Simulation summary

At the r2SCAN+rVV10 level, a TlFeBr3(110) slab [Pnma] shows a specific surface energy of 0.32 J m⁻².